PET-OMat-S (machine-learned potential) gives ordered Al₀.₇₅In₀.₂₅N in Pm3̄m, #221 an atomic volume of 9.8 A^3/atom.
PBE+D3(BJ) gives P-Cu₂WS₄ ((001)-plane biaxial strain: +3%, cell clamped out of plane) (remark: without LO-TO splitting) a maximum zone-center phonon frequency (no LO-TO splitting) of 447 cm^-1.
GGA-PBEsol predicts that RuNiSi₄ in R3̄m, #166 (at a pressure of 5 GPa) has a DOS within ~0.2 eV of E_F of 0.335 states/eV per atom.
GGA-PBEsol predicts that PbMg2SeTe2 in Imm2 has an atomic volume of 34.8 A^3/atom.
MACE-MPA-0 (machine-learned potential) gives ordered Zn₀.₅Cd₀.₅Sc₂O₄ in F4̄3m, #216 a formation energy per atom of -3.01 eV/atom.
SCAN gives Zr₃GeO₈ in P2/m, #10 (cell parameters taken from Sn₃GeO₈) a calculated E_gap of 2.88 eV.
GW (G0W0 from PBE) gives Cu₂GaScO₄ in P3̄m1, #164 (cell parameters taken from Cu₂GaAlO₄) a calculated lowest direct bandgap of 3.176 eV.
GGA-PBEsol predicts that CaF2-type NiSi₂ has a DOS within ~0.2 eV of E_F of 0.297 states/eV per atom and a mean magnitude of the group velocity on the Fermi surface of 6.581 10⁵ m/s.
r²SCAN predicts that KInHf₂O₆ in P4/mmm, #123 (remark: doubtful) has a harmonic average of the effective mass of holes over crystal directions of 1.892 mₑ.
GGA-PBE gives Lu₂ErFe in Pnma, #62 an atomic volume of 23.8 A^3/atom.
GGA-PBE gives MoVN₂ in Pmm2, #25 a calculated density of 7.715 g cm⁻³, an average nearest-neighbour interatomic distance of 2.112 Å, a unit cell dimension a of 2.742 Å, a unit-cell edge length b of 2.820 Å, a lattice constant c of 4.867 Å and an avg. NN distance at the Mo site (6 neighbors) of 2.149 Å.
SevenNet-l3i5 (machine-learned potential) predicts that Cs2ClBr in Fm-3m has a lowest ω_opt(Γ) (< 0 if imaginary) of 52.84 cm^-1.
LDA (VWN) predicts that Pd₃NiSi₈ in Pmmm, #47 has a calculated E_gap of 0.00 eV.
GGA-PBE gives TaWCN in R3m, #160 a DOS within ~0.2 eV of E_F of 0.314 states/eV per atom and a mean magnitude of the group velocity on the Fermi surface of 6.768 10⁵ m/s.
Experiment gives unstrained CdS (hexagonal, P63mc) a band gap of 2.53 eV. PBE+D3(BJ) gives greenockite (CdS) ([112̄0] axis strained by +2%, remaining dimensions unchanged) a calculated E_gap of 1.09 eV.
PET-OMAD-S (machine-learned potential) predicts that α-LiBi has an atomic volume of 23.1 A^3/atom.